crystal & space group & case & functional & result \\
\hline
CeRb$_3$Se$_6$Th$_2$ & C2/m, no. 12 & - & r2SCAN+rVV10 & ΔE$_f$ -1.84 eV atom⁻¹ \\
InScY & P6$_3$/mmc, no. 194 & - & r2SCAN & bulk modulus B 63 GPa \\
AgLiTe$_4$Y$_2$ & P2/m, no. 10 & - & r2SCAN+rVV10 & average electron effective mass 0.54 m₀ \\
La$_3$Mg$_2$Zn$_9$ & Immm, no. 71 & - & r2SCAN & Drude plasma frequency 2.77 eV; RMS Fermi velocity 3.19 ×10⁵ m/s; ρλ 24.1 ×10⁻¹⁶ Ω m²; smallest principal plasma frequency 2.24 eV; largest principal plasma frequency 3.35 eV; ρ × λ (best axis) 17.0 ×10⁻¹⁶ Ω m² \\
Na3Mn2InSe6 & C2/m & - & r2SCAN & N(E$_F$) 0.39 per eV per atom \\
AuZn$_2$Zr$_3$ & P4/mmm, no. 123 & - & r2SCAN & reflectivity (450 nm) 47 %; reflectivity (550 nm) 55 %; reflectivity (633 nm) 59 %; reflectivity (650 nm) 59 % \\
NpRu2RhB2 & Cmmm & - & r2SCAN & local magnetic moment on Np 3.49 Bohr magnetons; local magnetic moment on Ru -0.21 Bohr magnetons \\
AgY$_2$Zn$_7$ & P-4m2, no. 115 & - & r2SCAN & number of electrons in occupied 4d states per Y atom 2.6; band center ε_4d − E$_F$ of occupied Y states -1.91 eV; number of electrons in occupied 4d states per Ag atom 9.8; band center ε_4d − E$_F$ of occupied Ag states -5.17 eV; number of electrons in occupied 3d states per Zn atom 10; band center ε_3d − E$_F$ of occupied Zn states -7.45 eV \\
F$_6$FrGaMg & Imma, no. 74 & - & r2SCAN & electron DOS effective mass 0.48 m₀; effective density of states for electrons at room temperature 8.4e+18 cm⁻³; energy separation to the next conduction band 3.00 eV; hole effective mass 12 m₀; valence band DOS mass 16 m₀; N$_v$ at room temperature 1.5e+21 cm⁻³ \\
ScZr2Se & Cmcm & - & r2SCAN & net spin moment 0.00 μB/atom \\
Mn$_3$Se$_6$Ti & R3, no. 146 & - & r2SCAN & mean atoms-in-molecules (AIM) charge on Mn 1.20 e; mean atoms-in-molecules (AIM) charge on Ti 1.71 e; mean atoms-in-molecules (AIM) charge on Se -0.88 e \\
Tm4PbPo4 & C2/m & - & r2SCAN+rVV10 & minimum thulium–lead bond distance d$_{min}$ 3.02 angstrom; minimum thulium–polonium bond distance d$_{min}$ 3.09 angstrom \\
Br$_6$CdKNp & P-31c, no. 163 & - & r2SCAN+U & spin splitting between the valence band edges 1.46 eV; E$_{CBM}$(opposite spin) − E$_{CBM}$ 0.11 eV \\
NiSnY & Pnma, no. 62 & tin-119 Mössbauer spectra & r2SCAN & Sn Mössbauer shift δ (w.r.t. CaSnO$_3$ or SnO$_2$) 1.65 mm/s; quadrupole splitting ΔE$_Q$ of Sn -0.84 mm/s; main component V$_{zz}$ of the EFG tensor at Sn 10.1 ×10²¹ V/m²; (V$_{xx}$ − V$_{yy}$)/V$_{zz}$ at the Sn site 0.12 \\
CsH$_2$Rb & P4/mmm, no. 123 & - & r2SCAN+rVV10 & energy offset between the first and second valence bands 0.21 eV \\
CuHfS$_4$Y & Imma, no. 74 & - & r2SCAN & electron DOS effective mass 0.24 m₀; effective density of states for electrons at room temperature 3e+18 cm⁻³; energy separation to the next conduction band 0.48 eV; hole effective mass 0.57 m₀; valence band DOS mass 0.72 m₀; N$_v$ at room temperature 1.5e+19 cm⁻³ \\